Simulation summary

LDA predicts that Ca2Li8As3P [Pm] (remark: doubtful: it includes the strain energy of another functional's geometry) has an energy of mixing from CaLi4P2 and CaLi4As2 in the R-3m structure of 1.514 meV/atom.